Calculations on Al3GaSb4 in P-43m with PBE yield a highest zone-center phonon frequency of the computed cell of 319.2 1/cm and a mixing enthalpy with respect to F-43m AlSb and F-43m GaSb of 2.577 meV atom⁻¹. With SevenNet-l3i5 (machine-learned potential), we obtain for Cs3OCl in P63/mmc a highest zone-center phonon frequency of the computed cell of 260.3 1/cm. With PET-MAD-S 1.6+D3(BJ) (machine-learned potential), we obtain for MgZnI4 in P2/m a highest zone-center phonon frequency of the computed cell of 252.1 1/cm and a mixing enthalpy with respect to P-3m1 MgI2 and P-3m1 ZnI2 of 2.947 meV atom⁻¹. With PET-OMat-S (machine-learned potential), we obtain for CoPt2CuAl8 in Cmmm a highest zone-center phonon frequency of the computed cell of 379.5 1/cm. Calculations on Al3GaP4 in P-43m with PBE+D4 yield a highest zone-center phonon frequency of the computed cell of 444.3 1/cm and a mixing enthalpy with respect to F-43m GaP and F-43m AlP of 2.724 meV atom⁻¹. Calculations on ZrSnSi2O8 in Immm with rigid-ion Morse (force field) yield a highest zone-center phonon frequency of the computed cell of 1010 1/cm and a mixing enthalpy with respect to Cmmm SnSiO4 and Cmmm ZrSiO4 of 2.254 meV atom⁻¹. Calculations on ScPtBi in F-43m with r²SCAN yield a highest zone-center phonon frequency of the computed cell of 226.7 1/cm. With PBEsol, we obtain for AlGa3P2As2 in Pm a highest zone-center phonon frequency of the computed cell of 428.2 1/cm and a mixing enthalpy with respect to Pmc21 Al2PAs and Pmc21 Ga2PAs of 3.378 meV atom⁻¹.